Formula; Case; Functional; Shortest adsorbate–surface Zn–Ag distance [Å]; Maximum change in Zn–C bond length upon adsorption [Å]
ZnEt2 on the adsorbate-free Ag(111) surface; adsorbed as the whole molecule, 0.87 per square nanometre; r2SCAN+rVV10; 2.71; 0.053